a single Pt adatom at a densely packed step edge of Ir(100) was studied in r²SCAN+rVV10 (remark: this method missed its lab check on metal adatoms), where its adatom binding energy at the foot of the step, relative to the free atom (negative if bound) equals -6.484 eV.
a single Sb adatom at a densely packed step edge of Al(100) was studied in RPBE (remark: not checked against measurements), where its adatom binding energy at the foot of the step, relative to the free atom (negative if bound) equals -3.036 eV.